{"formula": "Ru(0001) with 1 ML of H in fcc sites", "case": "surface Ru atom (bonded to 2 H and 9 Ru, and to O of the adsorbate; level with the adsorbate-free surface's top heavy atom; one of 3 alike) beside reacted atomic O (turned into OH (with H from the slab, on Ru)), θ = 0.99 nm⁻²", "xc": "r²SCAN ΔSCF on r²SCAN+rVV10 geometries", "remark": "other products may be lower", "Ru 3d5/2 binding energy (referenced to the Fermi level, calibrated to one measured line) [eV]": 279.98, "ΔBE(Ru 3d5/2) vs. the substrate peak [eV]": -0.02, "Ru 3d5/2 CLS in the initial-state approximation, relative to the substrate peak [eV]": 0.05, "Ru 3d5/2 final-state shift vs. the substrate line [eV]": -0.07}